First-principles data

Cu₄CaSr [Imm2, no. 44] by DFT (r2SCAN) => formation energy per atom 0.0 eV/atom
Al₂Cd₂Hf₈N₅ [P3m1, no. 156] by DFT-PBEsol => theoretical density 11.59 g cm⁻³, energy above the convex hull of competing phases 11 meV/atom, total DOS at the Fermi energy 0.34 per eV per atom